DFT-r2SCAN gives orthorhombic ZrRhGe (space group Pnma) a plasma frequency along the a axis of 2.6 eV, a Drude plasma frequency along b of 3.2 eV and a c-axis plasma frequency of 3.4 eV.

PBEsol with spin–orbit coupling predicts that trigonal La3As2Te (space group P-3m1) has an ω_p of 3.1 eV, a root-mean-square Fermi velocity of 0.62 ×10⁶ m/s, an electron–phonon coupling-weighted log-average phonon energy ħω_log of 15 meV, a λ-weighted rms phonon frequency √⟨ω²⟩ of 16 meV, a product λ⟨ω²⟩ of electron-phonon coupling strength and mean-square phonon energy of 42 meV² and a phonon energy at which the cumulative electron-phonon coupling λ(ω) reaches half its total of 16 meV.